Calculations on the lithium copper oxide LiCuO<sub>2</sub> [R-3m] with HSE06+D3 yield a maximum local magnetic moment of 1.09 Bohr magnetons, a μ<sub>0M</sub> of 0.00 T and an energy change from FM to the most stable non-FM ordering of -6 meV per magnetic atom.